Simulation summary

compound  system  theory  remark  Cu 2p3/2 core-level binding energy relative to E_F (calibrated against one experimental peak) [eV]  Cu 2p3/2 core-level shift with respect to the substrate line [eV]
clean Cu(100)  surface Cu atom (bonded to 9 Cu, and to W of the adsorbate; 0.3 Å below the adsorbate-free surface's top heavy atom) beside the adsorbed product of the step WCl5 → WCl4* + Cl*, at a coverage of 0.99/nm²  PBEsol ΔSCF on r2SCAN+rVV10 geometries  its lab check passed, but had no case like this; may be in another magnetic state; the product may have lower forms  933.02  0.21